DFT results

Q: What does DFT-r2SCAN give for interstitial C paired with Ru substituting for Cu in CuAl2 in I4/mcm, no. 140 (θ phase, supercell of 96 sites, pair separation 5.74 Å, no common host neighbour, C coordinated by 4 Al)?
A: The shortest carbon-aluminum distance is 1.95 Å.